DFT results

AlV7N2 (Fm-3m)
functional: r2SCAN
calculated density: 5.701 g cm⁻³
average nearest-neighbor distance: 2.119 Å
a-axis lattice constant: 7.827 Å
d_avg (V site to first-shell neighbours): 2.362 Å

Rb4ZnCdGeSn (Cm)
functional: HSE06
calculated density: 3.741 g cm⁻³
average nearest-neighbor distance: 3.159 Å
a-axis lattice constant: 8.388 Å
unit-cell edge length b: 11.31 Å
cell parameter along the c axis: 6.656 Å
interaxial angle β in the conventional cell: 90.84 degrees